Simulation summary

a-HfO2 with a surface OH coverage of 6.7 per nm², reaction O-[C4H12NSi]* + MoO2Cl2 → O-MoOCl2(O[C4H12NSi])* at a full inhibitor layer of bis(dimethylamino)dimethylsilane (bound by SiMe2(NMe2)2 + H* → SiC4H12N* + C2H7N; 1.7 per nm²), 1.19 nm² supercell by r²SCAN+rVV10 (remark: an unconfirmed saddle; one patch of a glass that a learned potential made) -> Bader charge of the reacting Si atom at the transition state 3.07 e, Bader charge of the reacting Mo atom at the transition state 2.58 e